Simulation summary

Compound & Symmetry & Case & Functional & Remark & Formation enthalpy [eV] \\
\hline
rhombohedral ordered Sn$_{0.5}$Ge$_{0.125}$Si$_{0.375}$ & No. 160 & V$_\text{Si}^{0}$ defect (next to 3 Si and 1 Sn), 32-atom supercell, elemental reference states & MACE-MPA-0 (machine-learned potential) & - & -0.37 \\
cubic RuPtZnAl & No. 216 & Al$_\text{Ru}^{0}$ defect, 32-atom supercell, elemental reference states & SevenNet-0 (machine-learned potential) & - & -0.13 \\
tetragonal ordered InAs$_{0.875}$Sb$_{0.125}$ & No. 115 & V$_\text{As}^{0}$ defect (site 1 of 3), 32-atom supercell, elemental reference states & PET-OMAD-S+D3(BJ) (machine-learned potential) & - & 2.13 \\
tetragonal Y$_2$MnNi$_4$P$_3$ & No. 115 & N$_\text{i}^{0}$ defect, 40-atom supercell, elemental reference states & DFT (r2SCAN) & - & 0.55 \\
monoclinic K$_2$SnHfSe$_4$ & No. 10 & V$_\text{Sn}^{0}$ defect, 32-atom supercell, elemental reference states & hybrid DFT (HSE06) & doubtful: it includes the strain energy of another functional's geometry & 1.32 \\
TaNb5C3 & R3 & neutral Ta interstitial, 36-atom cell, from the pure elements & TM & doubtful: it includes the strain energy of another functional's geometry & 6.92 \\
monoclinic Ta$_4$Nb$_3$VC$_8$ & No. 10 & C$_\text{i}^{0}$ defect, 32-atom supercell, elemental reference states & DFT (PBEsol) & - & 3.81 \\
monoclinic Ga$_8$N$_7$P & No. 8 & V$_\text{N}^{0}$ defect (site 1 of 5), 32-atom supercell, elemental reference states & DFT (PBEsol) & - & 2.73 \\
orthorhombic ordered Cd$_{0.75}$Hg$_{0.25}$Se & No. 26 & Hg$_\text{Cd}^{0}$ defect (site 1 of 2), 32-atom supercell, elemental reference states & DFT (r2SCAN) & - & 1.04 \\
monoclinic Mg$_5$VO$_6$ & No. 12 & Vac$_\text{Mg}^{0}$ defect (site 1 of 3), 36-atom supercell, elemental reference states & r2SCAN+D3(BJ) & - & 2.34 \\
Hf2Ta2C3N & Pmmm & neutral Hf vacancy (next to 4 C and 2 N), 32-atom cell, from the pure elements & r2SCAN+SOC & doubtful: it includes the strain energy of another functional's geometry & 5.49 \\
tetragonal Ti$_6$RuCu$_5$ & No. 99 & V$_\text{Ti}^{0}$ defect (site 6 of 6), 48-atom supercell, elemental reference states & PET-OMat-S (machine-learned potential) & - & 2.40 \\
rhombohedral InGaSeTe & No. 160 & V$_\text{In}^{0}$ defect (next to 1 Ga and 3 Te), 32-atom supercell, elemental reference states & MS0 & doubtful: it includes the strain energy of another functional's geometry & 2.23 \\
hexagonal BaMg$_6$Ga$_4$ & No. 187 & Mg$_\text{Ga}^{0}$ defect (9-fold site), 33-atom supercell, elemental reference states & DFT (PBEsol) & - & 1.43 \\
orthorhombic Na$_4$Ag$_2$PSb & No. 38 & V$_\text{Sb}^{0}$ defect, 32-atom supercell, elemental reference states & DFT-LDA & doubtful: it includes the strain energy of another functional's geometry & 2.56 \\
tetragonal MgHfAl$_2$ & No. 123 & V$_\text{Mg}^{0}$ defect, 32-atom supercell, elemental reference states & r2SCAN+rVV10+SOC & doubtful & 1.32 \\
trigonal Sc$_3$Ir$_2$NiSn$_3$ & No. 157 & V$_\text{Sn}^{0}$ defect, 27-atom supercell, elemental reference states & DFT (r2SCAN) & - & 2.69 \\
Ge3Si2 & C2/c & neutral Ge-on-Si antisite (next to 4 Ge), 50-atom cell, Ge-rich & hybrid DFT (HSE06) & doubtful: it includes the strain energy of another functional's geometry & 0.02 \\
cubic Mg$_4$Rh$_7$As$_6$ & No. 229 & V$_\text{As}^{0}$ defect, 34-atom supercell, elemental reference states & MACE-MPA-0 (machine-learned potential) & - & 2.26 \\
tetragonal Ca$_2$ScPd$_4$Ge$_3$ & No. 115 & Ge$_\text{Pd}^{0}$ defect (site 1 of 3), 30-atom supercell, elemental reference states & DFT (r2SCAN) & - & 1.12 \\
monoclinic Ir$_6$CoNi & No. 12 & V$_\text{Ir}^{0}$ defect (next to 1 Co, 8 Ir and 3 Ni), 32-atom supercell, elemental reference states & r2SCAN+rVV10 & doubtful: it includes the strain energy of another functional's geometry & 2.25 \\
tetragonal ordered HgS$_{0.25}$Se$_{0.25}$Te$_{0.5}$ & I$\bar{4}$2m & neutral Hg-on-S antisite (Hg$_{\mathrm{S}}$), 32-atom cell, from the pure elements & DFT (PBEsol) & - & 1.60 \\
monoclinic MnAt$_2$ & No. 12 & Mn$_\text{i}^{0}$ defect, 36-atom supercell, Mn-rich conditions & DFT (r2SCAN) & doubtful: it includes the strain energy of another functional's geometry & 2.47 \\
trigonal InBi$_4$Se$_7$ & No. 164 & In$_\text{i}^{0}$ defect, 36-atom supercell, elemental reference states & r2SCAN+SOC & doubtful: it includes the strain energy of another functional's geometry & 0.54 \\
tetragonal Ca$_2$Pt$_4$Zn$_3$Ga & No. 115 & V$_\text{Zn}^{0}$ defect (4-fold site), 30-atom supercell, elemental reference states & PET-OMAD-S (machine-learned potential) & - & 1.44 \\
tetragonal MgPt$_6$Bi & No. 123 & Mg$_\text{i}^{0}$ defect, 32-atom supercell, elemental reference states & r2SCAN+SOC & doubtful: it includes the strain energy of another functional's geometry & 2.47 \\
Hf4Ru7Ge6 & Im-3m & neutral Ru vacancy (12-fold site), 34-atom cell, from the pure elements & DFT (r2SCAN) & - & 1.87 \\
trigonal Mg$_3$RhAl$_3$Si$_2$ & No. 157 & B$_\text{i}^{0}$ defect, 54-atom supercell, elemental reference states & DFT (r2SCAN) & - & 0.85 \\
tetragonal Ti$_3$V$_3$C$_5$N & No. 123 & Vac$_\text{V}^{0}$ defect (next to 6 C), 48-atom supercell, elemental reference states & DFT (r2SCAN) & doubtful: the cell's symmetry or starting geometry may have kept it from a lower structure & 5.86 \\
orthorhombic CrIr$_3$ & No. 59 & V$_\text{Ir}^{0}$ defect (site 2 of 2), 32-atom supercell, Cr-rich conditions & hybrid DFT (HSE06) & doubtful: it includes the strain energy of another functional's geometry & 2.91 \\
trigonal ZrSn$_4$S$_4$Se$_6$ & No. 156 & Zr$_\text{Sn}^{0}$ defect (site 3 of 4), 45-atom supercell, elemental reference states & HSE06+D3(BJ) & doubtful: it includes the strain energy of another functional's geometry & -2.62 \\
La2IrAu3Ga4 & P-4m2 & neutral Au-on-Ga antisite (site 2 of 3), 30-atom cell, from the pure elements & hybrid DFT (HSE06) & doubtful: it includes the strain energy of another functional's geometry & 0.70 \\